DFT results

Task: estimate the PBEsol on HSE06 geometries result for the Ag_C defect in C (Fd-3m) (q = 0, S = 3/2, approximately Td symmetry).
Answer: net spin on all the Ag atoms 0.53 electrons and net spin on all the C atoms 2.47 electrons